{"formula": "Sc:ZrO2 in the antipolar Pbca phase, 6.25 cation% Sc, with compensating V_O on 1.56% of O sites", "case": "in-plane cell vectors of the polar phase's (001) plane scaled by -1% biaxial strain, own orientation of lowest energy, one special quasi-random Zr30Sc2O63 cell", "xc": "DFT (PBEsol)", "remark": "not checked against measurements", "shortest edge length of the pseudo-cubic unit cell [angstrom]": 4.999, "intermediate pseudocubic lattice parameter [angstrom]": 5.107, "max(a_pc, b_pc, c_pc) [angstrom]": 5.194}
{"formula": "Al-doped m-ZrO2 (P21/c), 6.25 cat% Al, with 1.56% compensating O vacancies", "case": "in-plane cell vectors of the polar phase's (001) plane scaled by 0% biaxial strain, own orientation of lowest energy, one special quasi-random Zr30Al2O63 cell", "xc": "r2SCAN meta-GGA", "remark": "not checked against measurements", "shortest edge length of the pseudo-cubic unit cell [angstrom]": 5.054, "intermediate pseudocubic lattice parameter [angstrom]": 5.276, "max(a_pc, b_pc, c_pc) [angstrom]": 5.308}